Simulation summary

With DFT-r2SCAN, we obtain for θ-TaN (P-6m2) an electronic density of states near the Fermi level (within about 0.4 eV) of 0.040 states/eV per atom. Calculations on the V(Te)^× defect (site 1 of 4) in triclinic Mo1 Te4 W1 (P-1) (24-atom cell, from the pure elements) with rVV10 yield a ΔEf of 2.7 eV. With HSE06@PBE, we obtain for a sheet of monoclinic yttrium trichloride (YCl3) (C2/m) (1 layer) a calculated bandgap of 6.6 eV. Calculations on the V(P)^× defect (site 5 of 8) in monoclinic Al1 Ga1 In2 P4 (Cm) (32-atom cell) with r²SCAN+rVV10 (remark: doubtful) yield a total magnetic moment per cell of 0.333 Bohr magnetons and a max. atomic spin moment ms of 0.031 Bohr magnetons.